| crystal | case | functional | remark | result |
|---|---|---|---|---|
| non-crystalline HfO₂ with 6.7 surface OH groups per square nanometer | reaction O-H* + HfCl4 → O-HfCl3* + HCl at a full inhibitor layer of acetylacetone (enol) (bound by Hacac + OH* → C5H7O2* + H2O; 3.3 per nm²), at a gas pressure of 10 Pa, in a 1.19 nm² simulation cell | transition-state theory on optB88-vdW//r2SCAN+rVV10 | not checked against measurements; from a constrained structure, not a true saddle; one patch of a glass that a learned potential made; the inhibitors move aside, over an unknown barrier; the top may be a constrained point on the way into the layer; with estimated vibrations | log10(r_net / s⁻¹) per site at 150 °C, competing reactions neglected -4.0; log10(r_net / s⁻¹) per site at 250 °C, competing reactions neglected -3.5; log10(r_net / s⁻¹) per site at 350 °C, competing reactions neglected -3.1 |
| bare W(110) slab | reaction Ru(EtCp)2 → Ru(EtCp)* + EtCp* (Ru(EtCp)2 = bis(ethylcyclopentadienyl)ruthenium) at a full inhibitor layer of aniline (bound by aniline → C6H6N* + ½ H2; 2.7 per nm²), at a gas pressure of 10 Pa, in a 1.48 nm² simulation cell | transition-state theory on r2SCAN+rVV10 | not checked against measurements; a structure isn't fully relaxed; from a constrained structure, not a true saddle; the final products' energy is unknown; with estimated vibrations | log10(r_net / s⁻¹) per site at 150 °C, competing reactions neglected -47.3; log10(r_net / s⁻¹) per site at 250 °C, competing reactions neglected -38.6; log10(r_net / s⁻¹) per site at 350 °C, competing reactions neglected -32.7 |
| bare Ru(0001) slab | reaction Ru(tmm)(CO)3 → C7H5O3Ru* + H* (by C-H scission; Ru(tmm)(CO)3 = tricarbonyl(trimethylenemethane)ruthenium) at a full inhibitor layer of hexafluoroacetylacetone (enol) (bound by Hhfac → C5HO2F6* + ½ H2; 2.5 per nm²), at a gas pressure of 10 Pa, in a 1.57 nm² simulation cell | transition-state theory on optB88-vdW//r2SCAN+rVV10 | not checked against measurements; assumes that the H is carried off; the inhibitors move aside, over an unknown barrier; with estimated vibrations | log10(r_net / s⁻¹) per site at 150 °C, competing reactions neglected -12.9; log10(r_net / s⁻¹) per site at 250 °C, competing reactions neglected -10.7; log10(r_net / s⁻¹) per site at 350 °C, competing reactions neglected -9.1 |
| bare Cu(111) slab | reaction [C4H9S]* + AlH3(NMe3) → H* + [C4H9S]AlH2(NMe3) (AlH3(NMe3) = trihydrido(trimethylamine)aluminium) at a full inhibitor layer of butanethiol (bound by BuSH → C4H9S* + ½ H2; 6.1 per nm²), less one molecule per cell,, at a gas pressure of 10 Pa, in a 1.48 nm² simulation cell | transition-state theory on rev-vdW-DF2//r2SCAN+rVV10 | not checked against measurements; from a constrained structure, not a true saddle; the top may be a constrained point on the way into the layer; with estimated vibrations | log10(r_net / s⁻¹) per site at 150 °C, competing reactions neglected -2.8; log10(r_net / s⁻¹) per site at 250 °C, competing reactions neglected -2.3; log10(r_net / s⁻¹) per site at 350 °C, competing reactions neglected -2.0 |
| TiN (100), bare | reaction ZrCl4 → ZrCl3* + Cl* at a full inhibitor layer of butanethiol (bound by BuSH → C4H9S* + ½ H2; 5.6 per nm²), at a gas pressure of 10 Pa, in a 1.78 nm² simulation cell | transition-state theory on r2SCAN+rVV10 | not checked against measurements; from a constrained structure, not a true saddle; other bonds change too; the inhibitors move aside, over an unknown barrier; the reference layer relaxed to a lower form; the top is only an upper limit; the top may be a constrained point on the way into the layer; with estimated vibrations | log10(r_net / s⁻¹) per site at 150 °C, competing reactions neglected -32.2; log10(r_net / s⁻¹) per site at 250 °C, competing reactions neglected -26.2; log10(r_net / s⁻¹) per site at 350 °C, competing reactions neglected -22.1 |
| non-crystalline SiO₂ with 4.1 surface OH groups per square nanometer | reaction O-[C10H23Si]* + MoO2Cl2 → O-MoOCl2(O[C10H23Si])* at a full inhibitor layer of (dimethylamino)dimethyl(octyl)silane (bound by SiMe2(nOct)(NMe2) + H* → SiC10H23* + C2H7N; 2.8 per nm²), at a gas pressure of 10 Pa, in a 1.45 nm² simulation cell | transition-state theory on HSE06-D3(BJ)//r2SCAN+rVV10 | not checked against measurements; an unconfirmed saddle; one patch of a glass that a learned potential made; the product can fall back, so it assumes a further step that takes 1 s; the slab has a lower form; with estimated vibrations | log10(r_net / s⁻¹) per site at 250 °C, competing reactions neglected -15.5; log10(r_net / s⁻¹) per site at 400 °C, competing reactions neglected -12.8; log10(r_net / s⁻¹) per site at 550 °C, competing reactions neglected -12.8 |
| non-crystalline Al₂O₃ with 7.2 surface OH groups per square nanometer | reaction O-[C4H11Si]* + MoO2Cl2 → O-MoOCl2(O[C4H11Si])* at a full inhibitor layer of butylsilane (bound by SiH3(nBu) + H* → SiC4H11* + H2; 2.7 per nm²), at a gas pressure of 10 Pa, in a 1.11 nm² simulation cell | transition-state theory on optB88-vdW//r2SCAN+rVV10 | not checked against measurements; from a constrained structure, not a true saddle; one patch of a glass that a learned potential made; the product can fall back, so it assumes a further step that takes 1 s; the slab has a lower form; with estimated vibrations | log10(r_net / s⁻¹) per site at 250 °C, competing reactions neglected -3.0; log10(r_net / s⁻¹) per site at 400 °C, competing reactions neglected -5.5; log10(r_net / s⁻¹) per site at 550 °C, competing reactions neglected -7.1 |
| Si0.5Ge0.5(100)-(2×1), with one H on each dimer atom | reaction MoO2Cl2 → MoO2Cl* + Cl* (opening one of the surface's Si-Ge bonds), 1.22 nm² cell, gas at 10 Pa | transition-state theory on HSE06-D3(BJ)//r2SCAN+rVV10 | r2SCAN+rVV10 missed its lab check on sticking probabilities; one random arrangement of the alloy; the product can fall back, so it assumes a further step that takes 1 s; with estimated vibrations | log10(r_net / s⁻¹) per site at 150 °C, competing reactions neglected -12.4; log10(r_net / s⁻¹) per site at 250 °C, competing reactions neglected -10.3; log10(r_net / s⁻¹) per site at 350 °C, competing reactions neglected -10.5; log10(r_net / s⁻¹) per site at 450 °C, competing reactions neglected -10.9 |
| (2×1) oxygen-covered Mo(110) surface (½ ML in threefold sites) | reaction Ru(EtCp)2 → C14H17Ru* + H* (by C-H scission, on the surface's metal atoms; Ru(EtCp)2 = bis(ethylcyclopentadienyl)ruthenium) at a full inhibitor layer of aniline (bound by aniline → C6H6N* + ½ H2; 3.9 per nm²), at a gas pressure of 10 Pa, in a 1.82 nm² simulation cell | transition-state theory on rev-vdW-DF2//r2SCAN+rVV10 | not checked against measurements; assumes that the H is carried off; with estimated vibrations | log10(r_net / s⁻¹) per site at 150 °C, competing reactions neglected -31.8; log10(r_net / s⁻¹) per site at 250 °C, competing reactions neglected -25.9; log10(r_net / s⁻¹) per site at 350 °C, competing reactions neglected -21.9 |
| a-WO₃ with 4.1 OH/nm² (W native oxide model) | reaction O-H* + HfCl4 → O-HfCl3* + HCl at a full inhibitor layer of 3-hexyne (bound by hexyne + H* → C6H11*; 2.7 per nm²), at a gas pressure of 10 Pa, in a 1.46 nm² simulation cell | transition-state theory on rev-vdW-DF2//r2SCAN+rVV10 | not checked against measurements; from a constrained structure, not a true saddle; one patch of a glass that a learned potential made; the products lie above the transition state; the separated products may be too high; with estimated vibrations | log10(r_net / s⁻¹) per site at 150 °C, competing reactions neglected -9.5; log10(r_net / s⁻¹) per site at 250 °C, competing reactions neglected -7.8; log10(r_net / s⁻¹) per site at 350 °C, competing reactions neglected -6.7 |